Calculated properties

1. Sc3AlN4 (P-43m): HSE06 hybrid DFT calculated band gap 3.76 eV
2. HfTiPb₂O₆ (P4/mmm): GGA-PBEsol (remark: doubtful: it includes the strain energy of another functional's geometry) formation energy -2.49 eV/atom
3. NbTaC (P-3m1), -0.75% isotropic strain within the (11-20) plane: GGA-PBE lattice constant a 3.118 Å, lattice constant c 9.870 Å, density 11.35 g/cm³, mean distance to the nearest neighbour 2.180 Å, shortest distance from C to its first shell of neighbours 2.177 Å, longest distance from C to its first shell of neighbours 2.203 Å
4. rock-salt LiCl: GGA-PBEsol (remark: doubtful) hole mass (harmonic mean over directions) 1.109 m_e
5. NiScP (F-43m): HSE06 hybrid DFT calculated smallest direct gap 1.728 eV
6. As (R-3m): GGA-PBE density of states within about 0.2 eV of the Fermi level 0.440 states/eV per atom, mean Fermi velocity 15.73 10⁵ m/s
7. WMoN2 (P-3m1): SevenNet-l3i5 (machine-learned potential) volume 10.3 Å³/atom
8. MoNbN₂ (Cm): PET-MAD-S 1.6 (machine-learned potential) bulk modulus 288 GPa
9. AlNi₄Ti (F-43m), -0.8% isotropic strain within the (001) plane: CHGNet 0.3.0 (machine-learned potential) volume 12.1 Å³/atom
10. ordered Ta₁.₅Nb₁.₅Si₂ (Amm2), -1.6% isotropic strain within the (001) plane: GGA-PBE volume 15.6 Å³/atom
11. Cu₃AsSe₃S (R3m): PET-OMat-S (machine-learned potential) formation energy -0.03 eV/atom
12. Ge₂InSbTe₅ (P3m1), ε_[1-100] = +1.6%, uniaxial: rVV10 density of states within about 0.2 eV of the Fermi level 0.337 states/eV per atom, energy relative to the unstrained cell 1.063 meV/atom, uniaxial stress, positive in tension 0.683 GPa
13. GaInO₃ (R-3), -1.2% isotropic strain within the (0001) plane: HSE06@PBE calculated smallest direct gap 3.546 eV [measured: unstrained GaInO3 (β-Ga2O3 type, C2/m): band gap = 3.3 eV (approximate)]
14. ordered Mg₀.₅Zn₀.₅O (P3m1), -1.5% isotropic strain within the (0001) plane: rigid-ion Morse (force field) energy relative to the unstrained cell 4.002 meV/atom, mean in-plane stress, positive in tension -3.645 GPa
15. Mg₂GeSiO₆ (R3): HSE06@PBE calculated smallest direct gap 6.645 eV
16. PrRh3C2 (P6/mmm): GGA-PBE spin polarisation near the Fermi level 73.17 %, largest spin moment on one atom 1.997 μB
17. SnGeSb₄Te₈, ultrathin sheet, uniaxial strain of -1% parallel to the shortest primitive vector: rev-vdW-DF2 electron effective mass 0.11 m_e
18. Zr2NO (R-3m), at 7.5 GPa: GGA-PBEsol lattice constant a 3.185 Å, lattice constant c 15.67 Å, density 7.687 g/cm³, mean distance to the nearest neighbour 2.234 Å, shortest distance from O to its first shell of neighbours 2.302 Å, longest distance from O to its first shell of neighbours 2.302 Å
19. ordered Si₁.₅Sn₀.₅C (I-4m2): PET-OMat-S (machine-learned potential) lowest optical phonon at the zone centre (negative if imaginary) 42.94 cm⁻¹
20. In2GaSb3 (I-4m2): DFT-LDA lowest optical phonon at the zone centre (negative if imaginary) 38.71 cm⁻¹
21. Sb₂Se₂Te, ultrathin sheet: GGA-PBE lowest optical phonon at the zone centre (negative if imaginary) 43.75 cm⁻¹
22. TiZr₂Hf₃N₆ (Cm), uniaxially strained by +1% along [100], zero transverse strain: GGA-PBE density of states within about 0.4 eV of the Fermi level 0.354 states/eV per atom, energy relative to the unstrained cell 1.612 meV/atom, uniaxial stress, positive in tension 4.812 GPa
23. HfSrO₃ (P4/mbm): GGA-PBEsol density 7.701 g/cm³, mean distance to the nearest neighbour 2.177 Å, lattice constant a 5.720 Å, lattice constant c 4.141 Å, shortest distance from Hf to another atom 2.070 Å [measured: HfSrO3 (perovskite): density = 7.74 g/cm³ (from unit-cell volume)]
24. HgCd₂MgTe₄ (Pm), ε_[010] = -0.75%, uniaxial: GGA-PBEsol lattice constant a 6.497 Å, lattice constant b 4.563 Å, lattice constant c 9.179 Å, density 5.859 g/cm³, mean distance to the nearest neighbour 2.798 Å, shortest distance from Hg to its first shell of neighbours 2.817 Å